DFT results

| compound | symmetry | case | theory | ionization energy [eV] |
|---|---|---|---|---|
| B5P2AsSb2 | R3m | (11-20) surface, 6.9 Å film | PBEsol | 5.11 |